Calculated properties

GFN1-xTB (tight binding) gives ordered In$_{0.5}$Ga$_{0.5}$N in #156 (P3m1 site ordering, fraction of unlike pairs = 12%) a volume per atom of 14.9 A^3/atom.